DFT results

Calculations on the Ba-Ta-Zn compound BaTa3Zn5 (P-3m1) with r2SCAN meta-GGA yield a density of 8.75 g/cm³, an energy above competing phases of 52 meV/atom, a cohesive energy of 3.82 eV/atom and a states at Fermi level of 0.59 per eV per atom.